| compound | space group | case | method | remark | result |
|---|---|---|---|---|---|
| MgCdSSe | P3m1, no. 156 | at 2 gigapascals | r2SCAN+D4 | - | mean electronic relative permittivity 4.821; long-wavelength refractive index (mean over directions) 2.196 |
| Ti2WNi | Fm-3m, no. 225 | [001] axis strained uniaxially by +1% | DFT (LDA) | - | volume 14 Å³ per atom |
| Ti2Pt2NiCuAl2 | P-4m2 | -3% uniaxial strain along [001] | MACE-MPA-0 (machine-learned potential) | - | lowest optical phonon at the zone centre (negative if imaginary) -71.04 cm⁻¹ |
| Ir2PtNi | I-4m2 | - | vdW-DF-cx | - | density of states within about 0.2 eV of the Fermi level 1.175 states/eV per atom; mean Fermi velocity 3.413 10⁵ m/s |
| Cd3Se2Te | P3m1, no. 156 | +3% isotropic strain within the (0001) plane | bond-order (force field) | - | lowest optical phonon at the zone centre (negative if imaginary) 27.16 cm⁻¹ |
| Li2AgAsS4 | I-42m | - | DFT (LDA) | - | electron effective mass 0.44 electron masses |
| InGa3NSb3 | Cm | - | DFT (r2SCAN) | - | volume 23 Å³ per atom |
| HfSb2 | P4/nmm | - | DFT (r2SCAN) | - | density of states within about 0.2 eV of the Fermi level 0.353 states/eV per atom |
| Au2SbAsS4 | P1, no. 1 | -3% isotropic strain within the (010) plane | hybrid DFT (HSE06) | - | calculated band gap 1.7 eV |
| Cd3Sn3Bi2AsSb3 | Cm, no. 8 | - | r2SCAN+SOC | - | density of states within about 0.4 eV of the Fermi level 0.205 states/eV per atom |
| ZrV3CN3 | Amm2, no. 38 | - | DFT-PBEsol | without LO-TO splitting | highest zone-center phonon 742 cm⁻¹ |
| CaYRh2 | Cmmm | - | PET-OMAD-S (machine-learned potential) | - | volume 19 Å³ per atom |
| magnesium indium selenide | R-3m, no. 166 | - | rVV10 | doubtful: the gap is so narrow that the bands may be crossed or inverted | calculated smallest direct gap 0.139 eV |
| Ga5N2P2Sb | R3m, no. 160 | - | DFT-PBEsol | - | lowest optical phonon at the zone centre (negative if imaginary) 29.92 cm⁻¹ |
| MoPd3 | I4/mmm, no. 139 | - | hybrid DFT (HSE06) | - | volume 15 Å³ per atom |
| B6Ge | R-3m, no. 166 | - | rev-vdW-DF2 | - | formation energy 0.1 eV per atom |
| TiPtAu2 | Cmcm, no. 63 | - | EAM (force field) | - | bulk modulus 159 GPa |
| half-Heusler TaIrSn | - | - | DFT-PBEsol | - | Poisson's ratio (Hill average) 0.323; longitudinal speed of sound in a polycrystal 4.688 km/s; transverse speed of sound in a polycrystal 2.399 km/s; elastic Debye temperature 297.3 K; hole mass (harmonic mean over directions) 0.690 m_e |
| MgSnZn2Te4 | C2/m, no. 12 | - | DFT (LDA) | doubtful: it includes the strain energy of another functional's geometry | formation energy -0.3 eV per atom |
| Ti3Mo2Si2C7 | R3m, no. 160 | - | DFT-PBEsol | - | volume 12 Å³ per atom |
| Nb5In | P-62m, no. 189 | constrained to the Zr5In lattice | DFT (r2SCAN) | - | density of states within about 0.2 eV of the Fermi level 1.318 states/eV per atom; Drude plasma energy (mean over directions) 3.042 eV; Drude plasma energy (in the basal plane) 2.734 eV; Drude plasma energy (along c) 3.581 eV; resistivity times mean free path, ρλ (mean over directions) 13.91 10⁻¹⁶ Ω m²; resistivity times mean free path, ρλ (in the basal plane) 17.43 10⁻¹⁶ Ω m² |
| MnFeAuC | P2/m, no. 10 | - | DFT (r2SCAN) | - | magnetic moment 1.2 μB per atom |
| Sb2N2TeSe | P-1 | - | rVV10 | - | density 4.004 g/cm³; mean distance to the nearest neighbour 2.161 Å; lattice constant a 4.832 Å; lattice constant b 8.675 Å; lattice constant c 9.624 Å; mean distance from Te to its 2 nearest neighbours 2.865 Å |
| CaLa2Cu | R-3m, no. 166 | - | MS-PBEl | - | volume 35 Å³ per atom |